First-principles data

Crystal; Symmetry; Method; Volume [Å³ per atom]
tetragonal ZnHgCl4; P-4m2, no. 115; PET-OMat-S+D3(BJ) (machine-learned potential); 26.5